Computed values

C3Cu2S3 (P-1) by r2SCAN meta-GGA -> volume per atom 15 Å^3/atom
AsBBaS4 (Pnma) by r2SCAN+rVV10 -> volume per atom 25 Å^3/atom